Computed values

Formula & Theory & Remark & Base-10 logarithm of the high-pressure-limit probability of reaction per collision at 100 °C & Base-10 logarithm of the high-pressure-limit probability of reaction per collision at 200 °C & Base-10 logarithm of the high-pressure-limit probability of reaction per collision at 300 °C & Base-10 logarithm of the high-pressure-limit probability of reaction per collision at 400 °C \\
\hline
the gas-phase protolysis SiF2I2 + HI → SiFI3 + HF & transition-state theory with Eckart tunneling on ωB97M-V//ωB97X-D3(BJ) & this method missed its lab check on rates & -28.8 & -23.7 & -20.3 & -18.0 \\